{"formula": "GaAs (F-43m) with Ca on 6.25% of the Ga sites (1.4×10²¹ cm⁻³)", "case": "periodic array of neutral dopants, at the undoped r2SCAN lattice, no spin-orbit coupling", "xc": "LAK on r2SCAN geometries", "remark": "the same calculation in HSE06 missed its lab check", "theoretical change in the band gap on doping (between the host-like band edges) [eV]": 0.017}